Computed values

Compound, Symmetry, Case, Theory, Remark, Binding energy of interstitial boron to the vacancy excluding ZPE (positive for attraction) [eV], "Trapping energy of interstitial boron at the vacancy (positive if trapping is favourable, including r2SCAN zero-point energy) [eV]"
AlTi₂C, P6₃/mmc, "boron trapped by the titanium vacancy, boron with 3 C in its first coordination shell", RPBE on rescaled r2SCAN geometries, "not checked against measurements; the lone vacancy reconstructs, with one Al atom moved from its own site to a site of Ti", 0.85, 0.82
TiAl3, I4/mmm, "B trapped at a vacancy of Ti, B next to 5 Al and 3 Ti, host Al displaced off the lattice sites", r2SCAN+rVV10 on rescaled r2SCAN geometries, not checked against measurements; a site further from the vacancy may bind it more, 0.13, 0.16